a-InGaZnO (In:Ga:Zn = 5:1:6), O atom (bonded to 1 In and 3 Zn; 3.24 Å from the defect) at interstitial H (charge -1; as a hydroxyl; nearest metals In at 2.5 Å, In at 2.6 Å, Zn at 2.6 Å, Zn at 2.7 Å and In at 2.9 Å) / r2SCAN (remark: not checked against measurements; a learned potential made the glass; it may ionize in a larger cell; metals trap two of the electrons, and in HSE06 such forms are almost never as stable as charge +1; includes a lasting rearrangement of the glass; without the cell's charged background, about 0.2 eV higher per unit of positive charge; with the core hole its sign may differ) / initial-state O 1s core-level binding energy shift relative to the O average in the defect-free film: 0.23 eV / O 1s binding energy shift without final-state effects, relative to the same atom in the absence of the defect: -0.18 eV
amorphous In-Zn oxide (In:Zn = 1:5), O atom (bonded to 1 In and 3 Zn; 2.97 Å from the defect) at interstitial H (charge +1; as a hydroxyl; nearest metals Zn at 2.3 Å, Zn at 2.4 Å, Zn at 2.4 Å, Zn at 2.5 Å and Zn at 2.9 Å) / r2SCAN (remark: not checked against measurements; a learned potential made the glass; includes a lasting rearrangement of the glass; without the cell's charged background, about 0.2 eV higher per unit of positive charge; with the core hole its sign may differ) / initial-state O 1s core-level binding energy shift relative to the O average in the defect-free film: 0.53 eV / O 1s binding energy shift without final-state effects, relative to the same atom in the absence of the defect: -0.11 eV
InGaZnO₄ (amorphous, low density, 5.53 g/cm³), O atom (bonded to 2 In and 1 Zn; to 3 In and 1 Zn without the defect; 2.39 Å from the defect) at an O vacancy holding one H (charge -1; as H on metal; the missing O was bonded to 3 In and 1 Ga; nearest metals Ga at 2.0 Å, In at 2.2 Å, In at 2.3 Å, In at 2.7 Å and In at 3.0 Å) / r2SCAN (remark: not checked against measurements; a learned potential made the glass; metals trap two of the electrons, and in HSE06 such forms are almost never as stable as charge +1; without the cell's charged background, about 0.2 eV higher per unit of positive charge; with the core hole its sign may differ) / initial-state O 1s core-level binding energy shift relative to the O average in the defect-free film: -0.15 eV / O 1s binding energy shift without final-state effects, relative to the same atom in the absence of the defect: 0.07 eV
indium gallium oxide (amorphous, 1 In per 1 Ga), O atom (bonded to 2 In and 1 Ga; 3.20 Å from the defect) at an O vacancy (charge 0; the missing O was bonded to 1 In and 3 Ga; nearest metals In at 1.5 Å, Ga at 1.6 Å, Ga at 2.7 Å, Ga at 2.7 Å and Ga at 3.1 Å) / r2SCAN (remark: not checked against measurements; a learned potential made the glass; includes a lasting rearrangement of the glass; with the core hole its sign may differ) / initial-state O 1s core-level binding energy shift relative to the O average in the defect-free film: 0.30 eV / O 1s binding energy shift without final-state effects, relative to the same atom in the absence of the defect: 0.15 eV
indium gallium oxide (amorphous, 1 In per 2 Ga), O atom (bonded to 3 In and 1 Ga; 2.90 Å from the defect) at interstitial H (charge +1; as a hydroxyl; nearest metals Ga at 2.3 Å, In at 2.5 Å, Ga at 2.7 Å, Ga at 2.8 Å and In at 3.1 Å) / r2SCAN (remark: not checked against measurements; a learned potential made the glass; without the cell's charged background, about 0.2 eV higher per unit of positive charge; with the core hole its sign may differ) / initial-state O 1s core-level binding energy shift relative to the O average in the defect-free film: 0.38 eV / O 1s binding energy shift without final-state effects, relative to the same atom in the absence of the defect: 0.03 eV
gallium zinc oxide (amorphous, 1 Ga per 2 Zn), O atom (neighbours Ga at 1.86 Å (which has 4 O), Zn at 1.91 Å (4 O), Zn at 1.93 Å (4 O); 2.41 Å from the defect) at interstitial H (charge -1; as H on metal; nearest metals Zn at 1.6 Å, Zn at 1.6 Å, Zn at 2.6 Å, Zn at 2.8 Å and Zn at 3.5 Å) / r2SCAN (remark: not checked against measurements; a learned potential made the glass; usually not the lowest form at this charge; includes a lasting rearrangement of the glass; without the cell's charged background, about 0.2 eV higher per unit of positive charge; with the core hole its sign may differ) / initial-state O 1s core-level binding energy shift relative to the O average in the defect-free film: -0.21 eV / O 1s binding energy shift without final-state effects, relative to the same atom in the absence of the defect: -0.62 eV
a-InGaZnO (In:Ga:Zn = 5:1:3), O atom (bonded to 3 In and 1 Zn; 3.78 Å from the defect) at interstitial H (charge -1; as H on metal; nearest metals In at 1.8 Å, In at 2.1 Å, Zn at 2.3 Å, In at 3.2 Å and In at 3.3 Å) / r2SCAN (remark: not checked against measurements; a learned potential made the glass; usually not the lowest form at this charge; includes a lasting rearrangement of the glass; without the cell's charged background, about 0.2 eV higher per unit of positive charge; with the core hole its sign may differ) / initial-state O 1s core-level binding energy shift relative to the O average in the defect-free film: -0.46 eV / O 1s binding energy shift without final-state effects, relative to the same atom in the absence of the defect: 0.05 eV
indium gallium oxide (amorphous, 3 In per 1 Ga), O atom (bonded to 3 In and 1 Ga; 3.67 Å from the defect) at interstitial H (charge -1; as a hydroxyl; nearest metals In at 2.6 Å, In at 2.7 Å, In at 2.8 Å, In at 2.9 Å and In at 3.1 Å) / r2SCAN (remark: not checked against measurements; a learned potential made the glass; it may ionize in a larger cell; metals trap two of the electrons, and in HSE06 such forms are almost never as stable as charge +1; without the cell's charged background, about 0.2 eV higher per unit of positive charge; with the core hole its sign may differ) / initial-state O 1s core-level binding energy shift relative to the O average in the defect-free film: 0.15 eV / O 1s binding energy shift without final-state effects, relative to the same atom in the absence of the defect: -0.17 eV